{"compound": "I in place of one Si atom 3.2 Å below the Si-terminated Mo3Si(110) surface", "method": "rev-vdW-DF2", "height h of I above the top atoms of the bare surface [angstrom]": -3.18, "off-site displacement of I [angstrom]": 0.06, "closest iodine–molybdenum contact distance [angstrom]": 2.71, "net charge on iodine (Bader partitioning) [e]": -0.61, "greatest distance moved by a host atom [angstrom]": 0.19}
{"compound": "single iodine atom substituted into the copper lattice 3.7 Å beneath the (110) face", "method": "rev-vdW-DF2", "height h of I above the top atoms of the bare surface [angstrom]": -3.53, "off-site displacement of I [angstrom]": 0.21, "closest iodine–copper contact distance [angstrom]": 2.64, "net charge on iodine (Bader partitioning) [e]": -0.10, "greatest distance moved by a host atom [angstrom]": 0.41}
{"compound": "I-doped ferromagnetic Ni(111) (one Ni site substituted, 4.0 Å below the surface)", "method": "rev-vdW-DF2", "height h of I above the top atoms of the bare surface [angstrom]": -3.93, "off-site displacement of I [angstrom]": 0.08, "closest iodine–nickel contact distance [angstrom]": 2.53, "net charge on iodine (Bader partitioning) [e]": 0.11, "change in the slab's magnetic moment [μB]": -2.6, "greatest distance moved by a host atom [angstrom]": 0.20}
{"compound": "I in place of one N atom in the top plane of the N-terminated ε-TaN(10-11) surface", "system": "I relaxes off the site", "method": "rev-vdW-DF2", "remark": "metastable, as the impurity lies lower away from the site", "height h of I above the top atoms of the bare surface [angstrom]": 1.72, "off-site displacement of I [angstrom]": 1.88, "closest iodine–tantalum contact distance [angstrom]": 2.82, "net charge on iodine (Bader partitioning) [e]": -0.51, "greatest distance moved by a host atom [angstrom]": 0.17}
{"compound": "single I_Si defect 3.1 Å beneath the Si-terminated PtSi(011) surface", "system": "b < a < c setting", "method": "rev-vdW-DF2", "height h of I above the top atoms of the bare surface [angstrom]": -2.80, "off-site displacement of I [angstrom]": 0.30, "closest iodine–platinum contact distance [angstrom]": 2.70, "closest iodine–silicon contact distance [angstrom]": 3.11, "net charge on iodine (Bader partitioning) [e]": 0.30, "greatest distance moved by a host atom [angstrom]": 0.68}
{"compound": "substitutional I on one Al site 4.7 Å below the Al-terminated θ-CuAl2(001) surface", "method": "rev-vdW-DF2", "remark": "run without spin, though it may be magnetic", "height h of I above the top atoms of the bare surface [angstrom]": -4.58, "off-site displacement of I [angstrom]": 0.21, "closest iodine–copper contact distance [angstrom]": 2.75, "closest iodine–aluminum contact distance [angstrom]": 2.86, "net charge on iodine (Bader partitioning) [e]": -0.59, "greatest distance moved by a host atom [angstrom]": 0.33}